Simulation summary

Task: estimate the DFT (r2SCAN) result for ordered Rb1.25K0.75S (Pm).
Answer: average distance from the K site to its first coordination shell 3.652 Å

Q: What does DFT (r2SCAN) give for K2NaLiZn2O4 (Cm)?
A: The average distance from the K site to its first coordination shell is 3.008 Å.